DFT results

| crystal | case | functional | remark | log10 of the rate constant of molecular desorption in s⁻¹ (150 °C) | log10 of the rate constant of molecular desorption in s⁻¹ (250 °C) |
|---|---|---|---|---|---|
| amorphous SiO₂ film surface with an areal OH density of 4.1/nm² | tetrakis(dimethylamido)hafnium adsorbed on a full inhibitor layer of pivalic acid (bound by tBuCOOH + OH* → C5H9O2* + H2O; 2.8 per nm²), 1.45 nm² surface unit cell | transition-state theory on HSE06-D3(BJ)//r²SCAN+rVV10 | not checked against measurements; one patch of a glass that a learned potential made; the slab has a lower form; with estimated vibrations | 11.3 | 12.8 |